Au atom occupying an Ru site in amorphous Ru$_{50}$Ta$_{50}$, mean value over the sites sampled by PBEsol on r2SCAN geometries (remark: not checked against measurements; a learned potential made the glass; only 1 site gave a value; sites were chosen for an easy hop of the host's atom) → binding energy to a neighbouring Ru vacancy (positive if they attract) 0.25 eV, barrier to hop into a neighbouring Ru vacancy 0.83 eV
β-Si$_3$N$_4$, complex of P at the Si position and P at the Si position, charge -2, C1 symmetry, local vibrational mode: the 3rd highest of 4 found about its light atoms, in a phonon gap by r²SCAN (remark: further local modes may be missing) → share of the mode's kinetic energy (on an N 1.53 Å from the defect's P) 0.25, share of the mode's kinetic energy (on a nearby Si) 0.24, share of the mode's kinetic energy (on the defect's P) 0.14, share of the mode's kinetic energy (on an N 1.69 Å from the defect's P) 0.04, share of the mode's kinetic energy (on an N 1.70 Å from the defect's P, the higher in share of 2 such) 0.03, share of the mode's kinetic energy (on an N 1.70 Å from the defect's P, the lower in share of 2 such) 0.03
AlN(10-10) with NH$_2$ on every surface Al and H on every surface N, one per atom, reaction N-AlEt2* + NH3 → N-AlEt(NH2)* + C2H6 (co-reactant's ligand exchange; following N-H* + AlEt3 → N-AlEt2* + C2H6; the grafted Al is bonded to one N and one NH2 of the surface), periodic surface cell, 0.93 nm² by rev-vdW-DF2//r2SCAN+rVV10 (remark: not checked against measurements) → adsorption energy before reaction (negative if bound) -0.38 eV, reaction energy (from the separated reactants to the separated products) -0.72 eV, reaction energy (from the separated reactants to the separated products, at the best site found) -1.24 eV, reaction energy (from the separated reactants to the adsorbed products, before desorption) -0.97 eV, desorption energy of the gaseous product 0.25 eV
ZnO(10-10) (wurtzite, P6_3mc, bare surface), reaction Zn* + HCOOH(g) → Zn(HCOO)* + H* (on O) at a top Zn atom (originally bonded to 3 O), 1.34 nm^2 surface supercell by ωB97M-V//r2SCAN+rVV10 (remark: not checked against measurements) → reaction energy of the ligand's uptake -2.41 eV
SiCl$_3$N(CH$_3$)$_2$ dissociation into N(CH$_3$)$_2$ and SiCl$_3$ on the Si-terminated (011) surface of MnP-type RhSi (lattice axes b < a < c) by RPBE//rev-vdW-DF2 (remark: further bonds break past the saddle; the reactant is unbound in this method, so this means little) → activation barrier from the adsorbed reactant 0.72 eV
aqueous conversion of [Ru(OH)3(H2O)3]⁺ (octahedral, triplet) to [Ru(OH)3(H2O)2]⁺ (trigonal bipyramidal, singlet), stoichiometry completed with H₂O(l) by LC-ωPBE-D3(BJ)/SMD//B3LYP-D4 with no outer waters (remark: not checked against measurements) → standard Gibbs energy change at 25 °C -4.1 kJ/mol
calcium- and tin-codoped wurtzite AlN, with 12.5% and 12.5% of cation sites occupied, respectively, no applied stress, one SQS realization with cell contents Al$_{36}$Ca$_6$Sn$_6$N$_{48}$, uniformly poled (one domain) by GGA-PBEsol (remark: not checked against measurements) → piezoelectric constant e33 1.57 C/m², piezoelectric constant e31 -0.64 C/m², piezoelectric constant e15 -0.38 C/m², piezoelectric constant e31,f of a clamped film -1.25 C/m²
the gas-phase dissociative electron attachment e⁻ + SiFClBrI → SiFClI + Br⁻ by CCSD(T)//ωB97X-D3(BJ) (remark: not checked against measurements) → thermochemical threshold energy at 0 K 0.64 eV
SiCl4 adsorbed on bare Ge(111), with adatoms and rest atoms (2×2), coverage 0.60 per nm², reacted: split into SiCl3 (on Ge) and Cl (on Ge), 1 Si-Cl bond opened by r2SCAN+rVV10 (remark: this method missed its lab check; other products may be lower) → reactive adsorption energy from the gas (negative if exothermic) -1.47 eV
hydroxylated α-Al$_2$O$_3$(0001) surface with 15.3 bridging OH groups per nm², Al atom (in C3H9Al, which has no bond to the surface; bonded to 3 C) of the adsorbed product of the step O-SiMe3* + Al2Me6 → O-Al2Me5* + SiMe4 (earlier: SiMe3(NMe2) binds at O-H and loses NMe2 as HNMe2), adsorbed at a surface density of 0.73 × 10¹⁴ per cm² by HSE06 ΔSCF on r2SCAN+rVV10 geometries (remark: its lab check passed, but had no case like this; its calibration, in a metal, may not carry over; the product may have lower forms) → core-level Al 2p3/2 binding energy (from the vacuum level of the adsorbate-free surface, calibrated to one measured line) 77.21 eV
gas-phase oxidative addition Ru(chd)(CO)2 + SiH2Cl2 → Ru(SiH2Cl)(chd)Cl(CO)2, chd: 1,3-cyclohexadiene by transition-state theory with Eckart tunneling on r2SCAN-D4//ωB97X-D3(BJ) (remark: the same calculation in ωB97M-V missed its lab check on rates; part of the path wasn't followed, so the barrier may be higher; overstated, as the saddle lies below the reactants; may be far slower at low pressure) → log10 of the rate constant in cm³ molecule⁻¹ s⁻¹ (100 °C, high-pressure limit) -14.8, log10 of the rate constant in cm³ molecule⁻¹ s⁻¹ (200 °C, high-pressure limit) -15.1, log10 of the rate constant in cm³ molecule⁻¹ s⁻¹ (300 °C, high-pressure limit) -15.2, log10 of the rate constant in cm³ molecule⁻¹ s⁻¹ (400 °C, high-pressure limit) -15.3
h-RuHfP by PBEsol + Boltzmann transport (remark: the same calculation in r2SCAN missed its lab check; the phonons aren't converged; the lattice has imaginary phonons at 295 K in one or more functionals; the mean free path is too short for Boltzmann transport to be reliable) → phonon-limited resistivity at 673 K (along a) 688 μΩ cm, phonon-limited resistivity at 673 K (along c) 153 μΩ cm, phonon-limited resistivity at 673 K (averaged over directions) 318 μΩ cm